Calculated properties

According to PET-MAD-S 1.6 (machine-learned potential), Cd3ZnSe3Te [Pm] has a wavenumber of the lowest-lying optical phonon at the Brillouin zone centre (negative if imaginary) of 35.92 cm⁻¹.
According to PBEsol, K2PdS2 [Immm] has an average volume per atom of 23 A^3/atom.
According to LC-ωPBE, tetragonal Ag₂ZnSnS₄ [I-4] (P = 4 GPa) has a wavenumber of the lowest-lying optical phonon at the Brillouin zone centre (negative if imaginary) of 28.31 cm⁻¹.
At the r2SCAN level, orthorhombic Ca₂Co₂BSi [Immm] (biaxial ε∥ = -1%, (100) plane) shows a wavenumber of the lowest-lying optical phonon at the Brillouin zone centre (negative if imaginary) of 98.16 cm⁻¹.